formula	symmetry	functional	remark	result	experiment
SrTa2NbC6	Cm	DFT-PBE	-	ρ 8.073 g/cm^3; mean nearest-neighbor separation 1.735 Å; unit-cell edge length a 7.035 Å; b lattice parameter 11.37 Å; c 3.342 Å; cell angle beta (conventional cell) 109.0 °	-
MgZnS₂	P4̄m2	DFT-PBE	-	ρ 2.957 g/cm^3; mean nearest-neighbor separation 2.394 Å; mean interatomic distance between zinc and its 4 nearest neighbouring atoms 2.376 Å; mean interatomic distance between magnesium and its 4 nearest neighbouring atoms 2.449 Å	-
Mg₅CdPb₆O₁₂	I4mm	r2SCAN+rVV10	-	ρ 6.574 g/cm^3; mean nearest-neighbor separation 2.136 Å; unit-cell edge length a 5.664 Å; c 26.29 Å; mean interatomic distance between cadmium and its 4 nearest neighbouring atoms 2.154 Å; mean interatomic distance between magnesium and its 4 nearest neighbouring atoms 2.004 Å	-
YInAl₂O₆	R3	DFT-PBEsol	-	ρ 5.385 g/cm^3; mean nearest-neighbor separation 1.981 Å; mean interatomic distance between indium and its 6 nearest neighbouring atoms 2.176 Å; mean interatomic distance between yttrium and its 6 nearest neighbouring atoms 2.271 Å	-
Mg₂STe	Pmn2₁	DFT-PBEsol	-	ρ 3.170 g/cm^3; mean nearest-neighbor separation 2.531 Å; unit-cell edge length a 4.257 Å; b lattice parameter 7.526 Å; c 6.809 Å; mean interatomic distance between sulfur and its 4 nearest neighbouring atoms 2.486 Å	-
ThHfPd₆	P6₃/mmc	DFT-r2SCAN	-	ρ 12.70 g/cm^3; mean nearest-neighbor separation 2.825 Å; unit-cell edge length a 5.751 Å; c 9.580 Å; mean interatomic distance between thorium and its 12 nearest neighbouring atoms 2.917 Å; mean interatomic distance between hafnium and its 12 nearest neighbouring atoms 2.895 Å	-
Mg8SiGe3	Pm-3m	DFT-PBE	-	ρ 2.791 g/cm^3; mean nearest-neighbor separation 2.766 Å; unit-cell edge length a 6.399 Å; mean interatomic distance between germanium and its 8 nearest neighbouring atoms 2.773 Å; mean interatomic distance between silicon and its 8 nearest neighbouring atoms 2.764 Å	-
PbSi₃C₃Sn	Pm	DFT-r2SCAN	-	ρ 5.950 g/cm^3; mean nearest-neighbor separation 2.007 Å; unit-cell edge length a 5.763 Å; b lattice parameter 3.227 Å; c 13.47 Å; cell angle beta (conventional cell) 96.05 °	-
SnO2	P63/mmc	DFT-PBEsol	-	ρ 2.893 g/cm^3; mean nearest-neighbor separation 1.915 Å; unit-cell edge length a 6.255 Å; c 10.21 Å; mean interatomic distance between tin and its 4 nearest neighbouring atoms 1.915 Å	SnO2 (P42/mnm): density = 7 g/cm³ (288 to 298 K)
BaSrZrTiO₆	Pmm2	DFT-PBEsol	-	ρ 5.758 g/cm^3; mean nearest-neighbor separation 2.142 Å; unit-cell edge length a 4.065 Å; b lattice parameter 5.709 Å; c 5.717 Å; mean interatomic distance between titanium and its 6 nearest neighbouring atoms 1.982 Å	-
W₂CoIr₃	R3̄m	DFT-PBEsol	not the ground state	ρ 19.41 g/cm^3; mean nearest-neighbor separation 2.540 Å; unit-cell edge length a 5.084 Å; c 11.51 Å; mean interatomic distance between cobalt and its 6 nearest neighbouring atoms 2.415 Å; mean interatomic distance between iridium and its 6 nearest neighbouring atoms 2.500 Å	-
chalcopyrite ZnGeAs2	I-42d	DFT-PBEsol	-	ρ 5.326 g/cm^3; mean nearest-neighbor separation 2.440 Å; unit-cell edge length a 5.661 Å; c 11.20 Å; mean interatomic distance between zinc and its 4 nearest neighbouring atoms 2.437 Å	density = 5.32 g/cm³ (chalcopyrite), a = 5.672, c = 11.153 Å (chalcopyrite, 298 K)
GaInS₃	R3̄	DFT-PBEsol	-	ρ 4.685 g/cm^3; mean nearest-neighbor separation 2.438 Å; unit-cell edge length a 6.335 Å; c 17.18 Å; mean interatomic distance between indium and its 6 nearest neighbouring atoms 2.628 Å	-
Mg₂TeSe	P4̄m2	DFT-PBE	-	ρ 3.475 g/cm^3; mean nearest-neighbor separation 2.669 Å; mean interatomic distance between tellurium and its 4 nearest neighbouring atoms 2.785 Å; mean interatomic distance between selenium and its 4 nearest neighbouring atoms 2.630 Å	-
Zr₂S₃O	Pmc2₁	DFT-r2SCAN	-	ρ 5.084 g/cm^3; mean nearest-neighbor separation 2.417 Å; unit-cell edge length a 3.546 Å; b lattice parameter 7.434 Å; c 7.301 Å; mean interatomic distance between oxygen and its 3 nearest neighbouring atoms 2.154 Å	-
In₆Al₅GaP₁₀As₂	P1	DFT-PBE	-	ρ 3.920 g/cm^3; mean nearest-neighbor separation 2.441 Å; unit-cell edge length a 7.055 Å; b lattice parameter 8.135 Å; c 10.78 Å; mean interatomic distance between gallium and its 4 nearest neighbouring atoms 2.432 Å	-
Zn3HgTe4	P-43m	DFT-PBEsol	-	ρ 6.383 g/cm^3; mean nearest-neighbor separation 2.659 Å; unit-cell edge length a 6.180 Å; mean interatomic distance between mercury and its 4 nearest neighbouring atoms 2.789 Å; mean interatomic distance between zinc and its 4 nearest neighbouring atoms 2.640 Å	-
Ir₂PtPd₂Ni₃Si₄	Pm	DFT-PBE	-	ρ 11.27 g/cm^3; mean nearest-neighbor separation 2.337 Å; unit-cell edge length a 5.881 Å; b lattice parameter 3.761 Å; c 7.198 Å; cell angle beta (conventional cell) 90.43 °	-
W₃Pd₃SiGe₂	P6̄	DFT-PBEsol	-	ρ 13.05 g/cm^3; mean nearest-neighbor separation 2.460 Å; unit-cell edge length a 6.231 Å; c 3.953 Å; mean interatomic distance between germanium and its 3 nearest neighbouring atoms 2.449 Å; mean interatomic distance between silicon and its 3 nearest neighbouring atoms 2.350 Å	-
In₃Al₃P₃SbAs₂	P31m	DFT-PBE	-	ρ 4.243 g/cm^3; mean nearest-neighbor separation 2.526 Å; unit-cell edge length a 7.193 Å; c 6.899 Å; mean interatomic distance between arsenic and its 4 nearest neighbouring atoms 2.564 Å; mean interatomic distance between antimony and its 4 nearest neighbouring atoms 2.722 Å	-
Hf₂ZrS₄TeSe	Cm	PBE+D3(BJ)	-	ρ 6.035 g/cm^3; mean nearest-neighbor separation 2.586 Å; unit-cell edge length a 6.369 Å; b lattice parameter 11.04 Å; c 6.130 Å; cell angle beta (conventional cell) 92.22 °	-
K3NaSe2O6	P-3	DFT-PBEsol	-	ρ 3.185 g/cm^3; mean nearest-neighbor separation 2.035 Å; unit-cell edge length a 5.970 Å; c 6.659 Å; mean interatomic distance between selenium and its 3 nearest neighbouring atoms 1.715 Å	-
Sn₃GeO₈	P2	DFT-PBEsol	-	ρ 6.844 g/cm^3; mean nearest-neighbor separation 1.964 Å; unit-cell edge length a 4.650 Å; b lattice parameter 5.653 Å; c 5.140 Å; cell angle beta (conventional cell) 91.31 °	-
W₄Co₄B₂AsP	Pm	DFT-PBEsol	-	ρ 13.46 g/cm^3; mean nearest-neighbor separation 2.231 Å; unit-cell edge length a 5.917 Å; b lattice parameter 3.402 Å; c 6.734 Å; cell angle beta (conventional cell) 90.17 °	-
Ga3Al2Sb5	Imm2	DFT-PBE	-	ρ 4.809 g/cm^3; mean nearest-neighbor separation 2.692 Å; unit-cell edge length a 4.406 Å; b lattice parameter 22.00 Å; c 6.212 Å; mean interatomic distance between gallium and its 4 nearest neighbouring atoms 2.693 Å	-
LaYSc₂O₆	I4̄2m	DFT-PBEsol	-	ρ 5.471 g/cm^3; mean nearest-neighbor separation 2.117 Å; unit-cell edge length a 5.597 Å; c 8.017 Å; mean interatomic distance between scandium and its 6 nearest neighbouring atoms 2.057 Å	-
SnGe₇Se₅S₃	Pm	rev-vdW-DF2	-	ρ 5.058 g/cm^3; mean nearest-neighbor separation 2.537 Å; unit-cell edge length a 8.709 Å; b lattice parameter 3.858 Å; c 11.74 Å; cell angle beta (conventional cell) 111.5 °	-
Cd₂HgSe₂S	P3m1	DFT-PBEsol	-	ρ 6.266 g/cm^3; mean nearest-neighbor separation 2.584 Å; unit-cell edge length a 4.251 Å; c 20.85 Å; mean interatomic distance between sulfur and its 4 nearest neighbouring atoms 2.553 Å; mean interatomic distance between selenium and its 4 nearest neighbouring atoms 2.631 Å	-
Nb₃W₅	Im3̄m	DFT-PBEsol	-	ρ 15.28 g/cm^3; mean nearest-neighbor separation 2.765 Å; unit-cell edge length a 6.385 Å; mean interatomic distance between niobium and its 8 nearest neighbouring atoms 2.765 Å; mean interatomic distance between tungsten and its 8 nearest neighbouring atoms 2.765 Å	-
HfZrGeSiO₈	I4̄	DFT-PBE	-	ρ 6.685 g/cm^3; mean nearest-neighbor separation 1.799 Å; unit-cell edge length a 4.831 Å; mean interatomic distance between zirconium and its 8 nearest neighbouring atoms 2.228 Å; mean interatomic distance between hafnium and its 8 nearest neighbouring atoms 2.202 Å	-
Cd₃HgS₄	P4̄3m	DFT-PBEsol	-	ρ 5.534 g/cm^3; mean nearest-neighbor separation 2.529 Å; unit-cell edge length a 5.847 Å; mean interatomic distance between mercury and its 4 nearest neighbouring atoms 2.549 Å; mean interatomic distance between cadmium and its 4 nearest neighbouring atoms 2.526 Å	-
HfNb₂Mo₃N₆	P6̄2m	DFT-PBEsol	-	ρ 9.785 g/cm^3; mean nearest-neighbor separation 2.183 Å; unit-cell edge length a 5.037 Å; c 5.687 Å; mean interatomic distance between niobium and its 6 nearest neighbouring atoms 2.230 Å; mean interatomic distance between hafnium and its 6 nearest neighbouring atoms 2.237 Å	-